First-principles data

According to GGA-PBE, a neutral Ba-site vacancy (V(Ba)) (site 3 of 3) in Ba4O9Ta2 (P63/m) (cell size N_atoms = 30) has a total spin magnetic moment of the cell of 2 μB and a largest local spin magnetic moment μ_spin of 0.253 μB.
At the GGA-PBE level, As on the Te site (As(Te)) in Ga2S2Te (I41md) (As doping level: 12.5%) shows a total spin magnetic moment of the cell of 1 μB and a largest local spin magnetic moment μ_spin of 0.352 μB.
According to PBE+D3, neutral antisite Se on the Bi sublattice (Se(Bi)) (site 2 of 3) in BiSbSe2 (P3m1) (cell size N_atoms = 36) (remark: doubtful) has a total spin magnetic moment of the cell of 0.333 μB and a largest local spin magnetic moment μ_spin of 0.096 μB.
According to WC, Br on the Se site (Br(Se)) (site 1 of 3) in Mg6S2Se3Te (P3m1) (1 out of 12) (remark: doubtful) has a total spin magnetic moment of the cell of 0.000 μB and a largest local spin magnetic moment μ_spin of 0.000 μB.
According to r2SCAN meta-GGA, a neutral Sr-site vacancy (V(Sr)) (10-fold site) in Ca2OSb2Sr2 (Imm2) (cell size N_atoms = 35) (remark: doubtful: the moment doesn't fit the electron count, so bands are partly filled on this k-mesh) has a total spin magnetic moment of the cell of 1 μB and a largest local spin magnetic moment μ_spin of 0.103 μB.
According to GGA-PBEsol, a neutral Hf-site vacancy (V(Hf)) in ordered Hf0.5Zr0.5NF (P-4m2) (cell size N_atoms = 24) has a total spin magnetic moment of the cell of 2 μB and a largest local spin magnetic moment μ_spin of 0.310 μB.
According to r2SCAN meta-GGA, Ge on the Ga site (Ge(Ga)) (site 2 of 5) in As6Ga5In (P3m1) (1 out of 20) (remark: doubtful) has a total spin magnetic moment of the cell of 0.333 μB and a largest local spin magnetic moment μ_spin of 0.046 μB.
According to DFT-LDA, Te on the I site (Te(I)) (4-fold site) in CsI3 (Pnma) (Te doping level: 4.17%) has a total spin magnetic moment of the cell of 1 μB and a largest local spin magnetic moment μ_spin of 0.208 μB.
At the GGA-PBE level, Cd on the Cu site (Cd(Cu)) in Cu2O (Pn-3m) (1 out of 16) (remark: doubtful) shows a total spin magnetic moment of the cell of 0.000 μB and a largest local spin magnetic moment μ_spin of 0.000 μB.
According to GGA-PBE, Pb on the Al site (Pb(Al)) in wurtzite AlP (1 out of 18) (remark: doubtful) has a total spin magnetic moment of the cell of 0.249 μB and a largest local spin magnetic moment μ_spin of 0.040 μB.
At the GGA-PBE level, a neutral In-site vacancy (V(In)) (site 2 of 2) in In3N7Sc4 (C2/m) (cell size N_atoms = 42) (remark: doubtful: the moment doesn't fit the electron count, so bands are partly filled on this k-mesh) shows a total spin magnetic moment of the cell of 2.289 μB and a largest local spin magnetic moment μ_spin of 0.249 μB.
At the LAK level, a neutral Si vacancy (site 2 of 5) in GeSi5N8 (Pm) (28-atom cell) shows a total spin magnetic moment of the cell of 4 μB and a largest local spin magnetic moment μ_spin of 0.752 μB.
At the DFT-LDA level, a neutral H interstitial in BaMn2Sb2 (I4/mmm) (25-atom cell) shows a total spin magnetic moment of the cell of 0.998 μB and a largest local spin magnetic moment μ_spin of 3.783 μB.
According to GGA-PBEsol, neutral Li in an interstitial position (Li(i)) in ordered Hf0.75Zr0.25O2 (I-42m) (cell size N_atoms = 24) (remark: doubtful) has a total spin magnetic moment of the cell of 1 μB.
At the r2SCAN meta-GGA level, In on the Hg site (In(Hg)) (site 2 of 2) in Cd3Hg2Te6Zn (P3m1) (In doping level: 25%) (remark: doubtful) shows a total spin magnetic moment of the cell of 0.200 μB and a largest local spin magnetic moment μ_spin of 0.052 μB.
According to revPBE, Rh on the Fe site (Rh(Fe)) in CoFe (R-3m) (1 out of 16) (remark: doubtful) has a total spin magnetic moment of the cell of 63.43 μB.